Computed values

With LDA, we obtain for TiPt6Pd (No. 123) a mean density of states in a window of roughly ±0.2 eV centred on EF of 0.900 states/eV per atom.
With r2SCAN+D4, we obtain for RbMgCl3 (Pm-3m) (-1% biaxial strain in the (110) plane) a lowest q = 0 optical phonon frequency ν_opt (minus sign if imaginary) of 74.70 cm-1, an average high-frequency dielectric constant of 2.735 and a polarization-averaged long-wavelength refractive index of 1.654.